* Sc2CuAs in P21/m: DFT (r2SCAN) formation energy from the elements -0.84 eV atom⁻¹
* Pd$_4$Ag$_4$Au$_5$ in I4/m: DFT (r2SCAN) formation energy from the elements -0.10 eV atom⁻¹
* Na3Cr2PaS6 in C2/m: DFT (r2SCAN) formation energy from the elements -1.43 eV atom⁻¹
* C$_8$H$_7$BrO$_3$ in P2$_1$/c: r2SCAN+rVV10 formation energy from the elements -0.33 eV atom⁻¹
* C$_{12}$H$_{17}$N$_3$O$_2$S in Pc: r2SCAN+rVV10 formation energy from the elements -0.16 eV atom⁻¹
* Zn$_6$GaAl$_5$ in Cmmm: DFT (r2SCAN) formation energy from the elements 0.06 eV atom⁻¹
* Ta2AuZn in Cmm2: DFT (r2SCAN) formation energy from the elements -0.09 eV atom⁻¹
* AcSb in Fm$\bar{3}$m: r2SCAN+rVV10 formation energy from the elements -1.50 eV atom⁻¹
* C24H28O11S2 in C2: r2SCAN+rVV10 formation energy from the elements -0.35 eV atom⁻¹
* SrCaPCl in P3m1: r2SCAN+rVV10 formation energy from the elements -1.94 eV atom⁻¹
* KMgNpCl$_6$ in P$\bar{3}$1c: r2SCAN+U formation energy from the elements -2.28 eV atom⁻¹
* V$_2$WRu$_5$ in Pbam: DFT (r2SCAN) formation energy from the elements -0.15 eV atom⁻¹
* Hf$_5$Ge$_3$P in P6$_3$/mcm: DFT (r2SCAN) formation energy from the elements -0.91 eV atom⁻¹
* Sc$_4$SeS$_4$ in C2/m: DFT (r2SCAN) formation energy from the elements -2.12 eV atom⁻¹
* Ta$_2$VRu$_5$B$_2$ in P4/mbm: DFT (r2SCAN) formation energy from the elements -0.58 eV atom⁻¹
* SrNp$_2$N$_4$ in I4$_1$/amd: DFT (r2SCAN) formation energy from the elements -1.41 eV atom⁻¹